When yttrium orthotantalate [P21, monoclinic] is calculated with PW91, the directional harmonic mean hole mass ⟨1/mh*⟩⁻¹ is 1.868 m0.
When AuSn2Sb2 [Aea2, orthorhombic] (1 + 1 superlattice) is calculated with PET-OMAD-S (machine-learned potential), the volume per atom is 25.4 Å^3/atom.
We ran PBE+D3(BJ) on MoTaSe2S2 [P-6m2, hexagonal] (2 + 2 superlattice) (remark: doubtful) and found that its D(E) averaged from about 0.4 eV below to about 0.4 eV above EF is 0.360 states/eV per atom.
When MgZnCd2Se4 [Pm] (1 + 1 superlattice) is calculated with PBE, the volume per atom is 27.5 Å^3/atom.